Computed values

ωB97M-V//ωB97X-D3(BJ) predicts that the gas-phase dissociation NbF4(OiPr)⁻ → NbF3(OiPr)⁻ + F (remark: not checked against measurements) has a dissociation energy at 0 K of 5.68 eV.

ωB97M-V//ωB97X-D3(BJ) gives Cr(C6H6)(CO)2⁺ → Cr(CO)2⁺ + C6H6 (gas phase) (remark: not checked against measurements) a dissociation energy at 0 K of 1.43 eV.